Calculated properties

crystal & symmetry & system & functional & avg. surface energy γ$_s$ [J/m^2] & tensile surface stress averaged over both faces and all in-plane directions [N/m] \\
\hline
strontium triarsenide & C2/m & (110)-oriented surface, terminated by As over As and, on the other side, terminated by Sr over As & r2SCAN+rVV10 & 0.76 & 0.7 \\